Computed values

We ran rev-vdW-DF2 on AlCl4 adsorbed on Al/Sc-terminated Al3Sc(111) (remark: this method missed its lab check; some starts fell apart, so it may be short-lived) and found that its formation energy E_f with respect to solid aluminum and gaseous HCl and H2 is -5.92 eV. When interstitial O in amorphous InGaZnO4 (at a site where it rests at charge 0 as a peroxide ion, with O bonded to Ga at 2.00 Å, Zn at 2.28 Å, and O bonded to Ga at 1.93 Å, Zn at 2.14 Å, In at 2.43 Å, Fermi level at the conduction band minimum, against ½O2) is calculated with HISS (remark: a learned potential made the glass; not checked against measurements, and a related check on crystals missed; a single hole may be bound too weakly; one site in one model; a lower form of another sort isn't counted), the defect formation energy E^f[X^q] for q = -1 is 0.18 eV. When cyclo[C(C(CH2)(CH3))CHCHC(CH3)(O)CHCH]* on Ru(10-11) is calculated with optB88-vdW//rev-vdW-DF2 (remark: the same calculation in rev-vdW-DF2 missed its lab check), the energy of formation from CH4(g), H2O(g) and H2(g) is 6.56 eV. When CH3CH(CH2)NC(CH3)NC(CH2)CH2 on Cu(111) is calculated with RPBE//rev-vdW-DF2 (remark: the same calculation in rev-vdW-DF2 missed its lab check), the energy of formation from CH4(g), NH3(g) and H2(g) is 12.00 eV. We ran RPBE//rev-vdW-DF2 on SiI on Mo(321) (remark: the same calculation in rev-vdW-DF2 missed its lab check) and found that its energy of formation from SiH4(g), HI(g) and H2(g) is -1.78 eV. We ran r²SCAN+rVV10//rev-vdW-DF2 on HCOO on Co(0001) (remark: the same calculation in rev-vdW-DF2 missed its lab check) and found that its energy of formation from H2O(g), CH4(g) and H2(g) is 1.16 eV. When F on O's site in amorphous In-Ga-Zn oxide (In:Ga:Zn = 1:2:1) (at an O site originally bonded to Zn at 1.87 Å, Zn at 1.91 Å, In at 1.99 Å, Fermi level at the conduction band minimum, against ½F2 and ½O2) is calculated with HISS (remark: a learned potential made the glass; not checked against measurements; one site in one model; the ion has left its site, so it's more like an interstitial near a neutral vacancy; includes a lasting rearrangement of the glass), the defect formation energy E^f[X^q] for q = -1 is -0.29 eV. When CH3CH adsorbed on Si-terminated Mo3Si(110) is calculated with rev-vdW-DF2 (remark: this method missed its lab check), the energy of formation from CH4(g) and H2(g) is 1.47 eV. We ran HSE06 on chlorine interstitial (Cl_i) in amorphous In-Zn oxide with In:Zn = 1:3 (at a site where it rests at charge -1 as a chloride ion, with Cl bonded to Zn at 2.26 Å, Zn at 2.62 Å, Zn at 2.79 Å, In at 2.83 Å, Fermi level at the conduction band minimum, against ½Cl2) (remark: a learned potential made the glass; not checked against measurements; one site in one model; includes a lasting rearrangement of the glass) and found that its defect formation energy E^f[X^q] for q = -1 is -0.07 eV. When interstitial F in amorphous In-Zn oxide (In:Zn = 1:2) (at a site where it rests at charge -1 as a fluoride ion, with F bonded to Zn at 1.98 Å, Zn at 2.03 Å, In at 2.22 Å, Fermi level at the conduction band minimum, against ½F2) is calculated with HSE06 (remark: a learned potential made the glass; not checked against measurements; one site in one model), the defect formation energy E^f[X^q] for q = -1 is -2.87 eV. When Ir(C2H4)2Cp adsorbed on Ir(211) precovered with 5.5 H per nm² (1.82 nm² cell) is calculated with r²SCAN+rVV10//rev-vdW-DF2 (remark: the same calculation in rev-vdW-DF2 missed its lab check on clean surfaces), the formation energy (against Ir(C2H4)2Cp(g)) is -3.29 eV and the E_ads − E_ads(clean surface), positive if weaker is 0.99 eV. When interstitial F in a non-crystalline In-Ga-Zn mixed oxide (In:Ga:Zn = 1:1:2 by moles of metal) (at a site where it rests at charge -1 as a fluoride ion, with F bonded to Zn at 2.05 Å, In at 2.12 Å, Fermi level at the conduction band minimum, against ½F2) is calculated with HSE06 (relaxed in HSE06) (remark: a learned potential made the glass; not checked against measurements; one site in one model), the defect formation energy E^f[X^q] for q = -1 is -3.17 eV. We ran rev-vdW-DF2 on cyclo[CH(SiCl)CHCHCHCH] adsorbed on Sc/Si-terminated ScSi(010) (axes c < a < b) (remark: this method missed its lab check; the program warned about an electronic state; some starts fell apart, so it may be short-lived) and found that its formation energy relative to HCl(g), SiH4(g), CH4(g) and H2(g) is 4.54 eV. When OSiO adsorbed on Al/Ir-terminated IrAl(110) is calculated with r²SCAN+rVV10//rev-vdW-DF2 (remark: the same calculation in rev-vdW-DF2 missed its lab check), the energy of formation from H2O(g), SiH4(g) and H2(g) is -2.66 eV. We ran optB88-vdW//rev-vdW-DF2 on the RhO(acac) adsorbate on Rh(111) (acac: acetylacetonate) (remark: the same calculation in rev-vdW-DF2 missed its lab check) and found that its formation energy w.r.t. Rh(s) + CH4(g) + H2O(g) + H2(g) is 5.11 eV. We ran RPBE//rev-vdW-DF2 on surface-bound CH3C(CH2)NCHC on silicon-terminated NiSi2(111) (remark: the same calculation in rev-vdW-DF2 missed its lab check) and found that its energy of formation from CH4(g), NH3(g) and H2(g) is 7.88 eV.